Computed values

## aluminium niobate [Pbcn, no. 60]
r2SCAN results
m_e* along c: 0.92 m₀
conduction-band effective mass along a: 1.5 m₀
m_e* along b: 1.9 m₀

## K4CdV5O15Cl [P4, no. 75]
r2SCAN results
shortest V–O distance: 1.58 Å
shortest Cd–O distance: 2.24 Å
shortest Cd–Cl distance: 2.59 Å
shortest K–O distance: 2.74 Å

## KCm(NH2)4 [C2/c, no. 15]
r2SCAN results
average atomic basin volume of potassium from Bader analysis: 21.2 Å³
average Bader volume of Cm: 19.0 Å³
average atomic basin volume of nitrogen from Bader analysis: 19.4 Å³
average atomic basin volume of hydrogen from Bader analysis: 5.3 Å³

## TiTa2S4 [C2/m, no. 12]
r2SCAN results
size of the Ta NMR quadrupolar coupling C_Q: 436 MHz
highest nuclear quadrupole resonance frequency of tantalum: 91.1 MHz

## double perovskite Ba2MnMoO6 [Fm-3m, no. 225]
r2SCAN+U results
bulk modulus B_0: 133 GPa

## Y3Ni4Ge4 [Immm]
r2SCAN results
imaginary part of the interband dielectric function at 0.5 eV: 29
imaginary part of the interband dielectric function at 0.75 eV: 23
imaginary part of the interband dielectric function at 1 eV: 25
imaginary part of the interband dielectric function at 1.25 eV: 21
imaginary part of the interband dielectric function at 1.5 eV: 17
imaginary part of the interband dielectric function at 2 eV: 16

## BaSrZnO3 [Cmcm, no. 63]
r2SCAN results
average atomic basin volume of barium from Bader analysis: 25.9 Å³
average atomic basin volume of strontium from Bader analysis: 17.1 Å³
average atomic basin volume of zinc from Bader analysis: 10.9 Å³
average atomic basin volume of oxygen from Bader analysis: 17.7 Å³

## K3Na2SnP3 [Cmce, no. 64]
r2SCAN+rVV10 results
convex hull distance ΔE_hull: 0.0 meV per atom
E_coh: 2.67 eV/atom
mass density: 2.55 g/cm³
formation energy E_f calculated with spin–orbit coupling (SOC): -0.544 eV/atom

## Pd6Pt2Al [C2/m, no. 12]
r2SCAN results
volume-normalized absorption cross section of a small nanosphere in water (400–700 nm): 17 μm²/μm³
volume-normalized absorption cross section of a small nanosphere in water (700–1350 nm): 3.4 μm²/μm³

## Cs3Ag2HgCl9 [P-3m1, no. 164]
r2SCAN+rVV10 results
shortest Ag–Cl distance: 2.55 Å
shortest Hg–Cl distance: 2.62 Å
shortest Cs–Cl distance: 3.64 Å

## Mg4Ir2InSn [P-6m2, no. 187], 193Ir Mössbauer parameters
r2SCAN results
average Mössbauer isomer shift (IS) referenced to iridium metal: 0.13 mm/s

## CsCF5 [Amm2, no. 38]
r2SCAN results
convex hull distance ΔE_hull: 51 meV per atom
E_coh: 4.01 eV/atom
mass density: 3.11 g/cm³

## Ba2LaF8 [I4/mmm, no. 139]
r2SCAN results
T_Curie: 51 K
magnetic ordering temperature in the mean-field approximation: 71 K
Weiss temperature θ_W: 71 K
spin-wave bandwidth: 134 meV

## Bi3ScTi3O12 [Pc, no. 7]
r2SCAN + SOC results
r²SCAN energy gap with spin-orbit interaction: 2.69 eV

## Ac2MnInO6 [C2/m, no. 12]
r2SCAN+U results
EFG tensor eigenvalue V_zz for Mn: -2.16 ×10²¹ V/m²
asymmetry parameter of the electric field gradient at Mn: 0.49
size of the Mn NMR quadrupolar coupling C_Q: 17.2 MHz
highest nuclear quadrupole resonance frequency of manganese: 4.95 MHz
EFG tensor eigenvalue V_zz for In: -8.75 ×10²¹ V/m²
asymmetry parameter of the electric field gradient at In: 0.41

## Y2Cu3Ag [P4mm]
r2SCAN results
DOS(E_F): 0.38 per eV per atom

## KSrB12 [Fm-3m]
r2SCAN results
position of the reflectivity dip: 690 nm
reflectance at the dip: 3 %

## Ti3Cu5 [Fmmm, no. 69]
r2SCAN results
DOS(E_F): 0.72 per eV per atom

## MnCmTeO6 [C2/c, no. 15]
r2SCAN+U results
electron mass 18° off the [101] direction: 1.9 m₀
m_e* along b: 2.7 m₀
electron mass 16° off the [10−1] direction: 14 m₀

## antimonyl chloride [P2_1/c, no. 14]
r2SCAN results
G: 11.1 GPa
tensile modulus: 27.1 GPa
lateral contraction ratio ν: 0.22
mass density: 4.17 g/cm³
bulk modulus of elasticity: 15.7 GPa
universal anisotropy index (5G_V/G_R + K_V/K_R − 6): 1.6
expt.: density 4.36 g/cm³ (single crystal, X-ray density from cell, X-ray diffraction)

## CaLaIn [P6_3/mmc, no. 194]
r2SCAN results
bulk modulus B_0: 40 GPa

## Pd4AuSe8 [F-43m, no. 216]
r2SCAN results
bulk modulus B_0: 59 GPa

## AgAu4Zn3 [I4/mmm]
r2SCAN results
average atomic basin volume of silver from Bader analysis: 15.8 Å³
average atomic basin volume of gold from Bader analysis: 19.6 Å³
average atomic basin volume of zinc from Bader analysis: 11.5 Å³

## orthorhombic molybdenum ditelluride
r2SCAN+rVV10 results
single-crystal elastic constant C44: 0.7 GPa
single-crystal elastic constant C55: 20.7 GPa
single-crystal elastic constant C66: 48.7 GPa

## NbMn2Rh3 [Cmmm, no. 65]
r2SCAN results
volume: 14.8 A^3/atom

## Mn2Co3Ga [Cmmm]
r2SCAN results
(ρλ)_max (worst transport axis): 265 ×10⁻¹⁶ Ω m²

## TiMnPtAl [F-43m, no. 216]
r2SCAN shifted to the HSE06 gap results
refractive index extrapolated to infinite wavelength: 4.47
high-frequency dielectric constant ε_∞: 20.0
refractive index at a wavelength of 589 nm: 5.76
photon energy at which the direct absorption coefficient reaches 1 μm⁻¹: 1.73 eV
calculated absorption threshold measured from the band-gap energy: 0.62 eV
photon energy at which the direct absorption coefficient reaches 10 μm⁻¹: 2.03 eV

## BaCaMgSe3 [Cmcm, no. 63]
r2SCAN+rVV10 shifted to the HSE06 gap results
refractive index n_a at 589 nm: 2.35
refractive index n along [010] at λ = 589 nm: 2.34
index of refraction for c-polarized light (589 nm): 2.35

## CaY5As6 [C2/m, no. 12]
r2SCAN+rVV10 results
shortest Y–As distance: 2.87 Å
shortest Ca–As distance: 2.95 Å

## monocalcium aluminate-II
r2SCAN results
single-crystal elastic constant C46: 8.9 GPa

## ScHf2ZrN4 [P2/m]
r2SCAN results
bulk modulus B_0: 258 GPa

## Na2Li2PaS4 [C2/m, no. 12]
r2SCAN shifted to the HSE06 gap results
calculated absorption threshold measured from the band-gap energy: 0.33 eV
photon energy at which the direct absorption coefficient reaches 10 μm⁻¹: 4.92 eV
direct absorption coefficient at 589 nm: 0.00 per μm
ideal PCE at 0.5 μm absorber thickness (direct transitions only): 8.4 %